r2SCAN meta-GGA gives GaV3 (Fm-3m) (element: N) a computed band gap after filling with nitrogen of 0.00 eV.